DFT results

PBEsol gives a (1 0 1)-oriented surface of HfNb₄Mo intermetallic [P4/mmm, no. 123] a surface energy of 2.48 J/m².
r2SCAN predicts that the (11-21) surface of BaAg3AuCd [P-6m2] has a surface energy of 0.67 J/m².
PBEsol predicts that the (001) surface of Cs3Ag2 [C2/m] has a surface energy of 0.05 J/m².
r2SCAN gives a (1 0 0)-oriented surface of tungsten oxide WO₃ [P2, no. 3] a surface energy of 0.58 J/m².
r2SCAN predicts that a (3 2 1)-oriented surface of rhodium gallium germanide Rh₃Ga₃Ge₄ [Im-3m, no. 229] has a surface energy of 1.30 J/m².
r2SCAN predicts that the WYBaRbO₆(2 1 0) surface [P4₂/mmc, no. 131] has a surface energy of 1.09 J/m².
r2SCAN predicts that a (1 1 -2)-oriented surface of terbium scandium selenide TbScSe₂ [C2/m, no. 12] has a surface energy of 0.57 J/m².
r2SCAN+rVV10 predicts that the (100) surface of RbBaAsSe4 [Pnma] has a surface energy of 0.20 J/m².
r2SCAN predicts that a (0 0 1)-oriented surface of CaMg₈Ag₄ intermetallic [I4/mmm, no. 139] has a surface energy of 0.90 J/m².
r2SCAN+rVV10 gives the (10-12) surface of InAlO3 [P63/mmc] a surface energy of 1.69 J/m².
r2SCAN+rVV10 predicts that the SOF₂(0 1 0) surface [Pmn2₁, no. 31] has a surface energy of 0.08 J/m².
r2SCAN predicts that the (103) surface of ScRh2In [I4/mmm] has a surface energy of 1.77 J/m².
r2SCAN predicts that the GaBa₃Te₄I(1 1 2) surface [I4/mcm, no. 140] has a surface energy of 0.28 J/m².
r2SCAN gives the (21-30) surface of Cu3Sn2Sb [P63/mmc] a surface energy of 0.74 J/m².
r2SCAN+rVV10 gives the SnONH(0 1 0) surface [Pnma, no. 62] a surface energy of 1.30 J/m².
r2SCAN predicts that a (1 0 3)-oriented surface of mercury indium tin phosphide HgIn₂SnP₄ [I-42m, no. 121] has a surface energy of 0.66 J/m².
r2SCAN predicts that a (1 0 1)-oriented surface of aluminum tungsten rhenium oxide Al₄W₃Re₂O₂₁ [Pc, no. 7] (remark: perhaps lowered by a distortion) has a surface energy of 1.03 J/m².
r2SCAN predicts that a (1 1 2)-oriented surface of nickel germanide Ni₃Ge [I4/mmm, no. 139] (no spin) has a surface energy of 1.67 J/m².
r2SCAN gives a (1 1 0)-oriented surface of Nb₃W intermetallic [Fm-3m, no. 225] a surface energy of 2.50 J/m².
r2SCAN predicts that the (10-10) surface of CoPd2Be15 [P3m1] (no spin) has a surface energy of 2.50 J/m².
r2SCAN+rVV10 predicts that the Sn₂TeSe(1 2 0) surface [P2₁/c, no. 14] has a surface energy of 0.37 J/m².
r2SCAN+rVV10 predicts that the Cd₂Hg₂GeS₆(1 0 -1) surface [Cc, no. 9] (remark: perhaps lowered by a distortion) has a surface energy of 0.51 J/m².
r2SCAN predicts that a (0 0 1)-oriented surface of molybdenum oxide MoO₃ [Pbcn, no. 60] (remark: may be polar) has a surface energy of 1.59 J/m².
r2SCAN gives the Sc₁₂C₅S₇(1 3 1) surface [P2/m, no. 10] a surface energy of 0.92 J/m².
r2SCAN predicts that the rhombohedral perovskite CeBaO₃(12-32) surface has a surface energy of 0.98 J/m².
r2SCAN gives the Zn₂CdGe₃As₂P₄(0 1 1) surface [Fdd2, no. 43] (remark: may be polar) a surface energy of 0.81 J/m².
r2SCAN gives a (1 0 0)-oriented surface of thallium gallium telluride Tl₂Ga₄Te₉ [P4/m, no. 83] a surface energy of 0.18 J/m².
r2SCAN gives a (01-13)-oriented surface of calcium silver sulfide CaAg₂S₂ [P-3m1, no. 164] a surface energy of 0.52 J/m².
r2SCAN+rVV10 predicts that the (001) surface of PbSnS3 [Pnma] has a surface energy of 0.30 J/m².
r2SCAN predicts that the Mg₂AsI₆Br(1 -1 2) surface [P-1, no. 2] has a surface energy of 0.08 J/m².
r2SCAN gives the (10-13) surface of V2Mn5Co2Al3 [P-3m1] a surface energy of 2.17 J/m².
r2SCAN predicts that a (2 1 1)-oriented surface of molybdenum boride Mo₃B₂ [P4/mbm, no. 127] has a surface energy of 2.85 J/m².